Computed values

trigonal Nb2SnS3Se3 (P3m1)
functional: HSE06+D3(BJ)
computed E_gap: 0.00 eV

BaSrPd2Ge6 (Amm2)
functional: HSE06
computed E_gap: 0.00 eV

orthorhombic Pb2MgSe2Te (Immm)
functional: TASK
computed E_gap: 1.34 eV

tetragonal ordered RbCl0.5Br0.5 (P4/mmm), fixed Cs2ClBr cell
functional: r2SCANh
computed E_gap: 5.38 eV